intermetallic ReRu (P6̄m2) by r2SCAN -> theoretical density 16.95 g/cc, decomposition energy ΔEd (compound minus competing phases) 15 meV atom⁻¹, cohesive energy Ec 7.00 eV/atom, density of states at the Fermi energy 0.71 per eV per atom
intermetallic SrPtZn₄ (P6̄m2) by r2SCAN -> theoretical density 8.23 g/cc, decomposition energy ΔEd (compound minus competing phases) 44 meV atom⁻¹, cohesive energy Ec 2.67 eV/atom, density of states at the Fermi energy 0.51 per eV per atom